Calculated properties

DD-PBE0 run on a-InGaZnO4 with interstitial H, 168-atom sample no. 8 (remark: a learned potential made the glass; the activation energy is too high, to judge by measurements; corrected for the glass's own relaxation) finished: long-range migration barrier from the deepest site (charge +1) = 1.44 eV